YCrAs3 [Pmc2_1, #26] by HSE06 -> computed band gap 0.00 eV
BaSr8As6 [R-3, #148] by r2SCAN+rVV10 -> nearest neighbours (Sr–As) 3.07 Å, nearest neighbours (Ba–As) 3.43 Å
Ba5IrBr5 [C2/m, #12] by r2SCAN+rVV10 -> sizes of spin moments (with spin-orbit coupling, Ir) 0.16 μB
K2AcIrO6 [C2/m, #12] by r2SCAN -> nearest neighbours (Ir–O) 1.89 Å, nearest neighbours (Ac–O) 2.45 Å, nearest neighbours (K–O) 2.88 Å
CsScF4 [Cmcm, #63] by r2SCAN -> electron mass (along a) 1.3 m_e, electron mass (along c) 1.4 m_e
RbIrCdH6 [P312] by r2SCAN shifted to the HSE06 gap with spin–orbit coupling -> refractive index at long wavelengths 1.90, electronic permittivity 3.63, refractive index at 589 nm 1.95, birefringence at long wavelengths 0.141, birefringence at 589 nm 0.165, Abbe number 25
RaSbO2Cl [Cmcm, #63] by r2SCAN -> electron density of states mass 1.5 m_e, effective density of conduction states at 300 K 4.6e+19 per cm³, distance to the next conduction band 1.13 eV, hole mass 3.5 m_e, hole density of states mass 6.1 m_e, effective density of valence states at 300 K 3.8e+20 per cm³
Ca3ZnSi2 [Pnma, #62] by r2SCAN -> electrons per atom (filled shells, Zn 3d) 10, band centre from the Fermi level (filled shells, Zn 3d) -7.69 eV, electrons per atom (filled shells, Si 3p) 4.3, band centre from the Fermi level (filled shells, Si 3p) -1.74 eV